DFT results

Formula; Space group; Theory; Remark; Formation energy [eV/atom]
Ga2In2AsSb2P; Pm; DFT (LDA); doubtful: it includes the strain energy of another functional's geometry; -0.1
ZnSc2Mg; Fm-3m; DFT (r2SCAN); -; -0.2
PdCa2; I4/mcm; DFT (PBEsol); -; -0.5
CaAu2Al; P63/mmc; DFT (r2SCAN); -; -0.7